1. clean ruthenium (0001) surface, tetrakis(dimethylamido)hafnium adsorbed on a full inhibitor layer of butyl(dimethylamino)dimethylsilane (bound by SiMe2(nBu)(NMe2) → SiC8H20N* + ½ H2; 1.9 per nm²), less one molecule per cell,, 1.57 nm² periodic slab model: r²SCAN+rVV10 (remark: the inhibitors move aside, over an unknown barrier) shortest distance from the molecule's N to the surface's Ru 2.17 Å, shortest distance from the molecule's Hf to the surface's Ru 2.76 Å, height of the precursor's Hf above the undisturbed layer's top heavy atom -4.5 Å, net Bader charge of the adsorbed molecule -0.03 e